First-principles data

Q: What does HSE give for a neutral vacancy on the silver sublattice (V_Ag) (site 4 of 7) in ordered Ag7Sn0.5Ge0.5 (space group Amm2) (cell size N_atoms = 32)?
A: The electronic density of states near the Fermi level (within about 0.4 eV) is 0.250 states/eV per atom.

Task: estimate the HSE result for the (101) surface of cassiterite (tin dioxide) (5.3-Å-thick slab).
Answer: calculated band-gap energy 2.44 eV
When bulk SnO2 (tetragonal, P42/mnm) is measured, the band gap is 3.6 eV.

Q: What does GGA-PBEsol give for a zirconium atom occupying a titanium lattice site (Zr_Ti) (site 2 of 3) in Ti5MoCo4 (space group P4/mmm) (1 of 20 replaced)?
A: The electronic density of states near the Fermi level (within about 0.4 eV) is 1.061 states/eV per atom.

Task: estimate the r²SCAN result for Na substituting for Zr (site 3 of 3) in ScZr5Ru4 (space group P4/mmm) (1 in 20).
Answer: electronic density of states near the Fermi level (within about 0.4 eV) 0.689 states/eV per atom